Simulation summary

PBEsol on r²SCAN geometries gives amorphous Ru46W28N26 with one Ru atom replaced by Ge (arithmetic mean over sites) (remark: not checked against measurements; a learned potential made the glass; only 2 sites gave a value) a substitution energy (against bulk Ge and bulk Ru) of -0.21 eV.